First-principles data

Silicon replacing nitrogen (Si$_{N}$) in Cu$_3$N (No. 221) was studied in HSE06, where its transition level above valence band (+1/0) equals 0.85 eV and its transition level below conduction band (+1/0) equals 0.02 eV.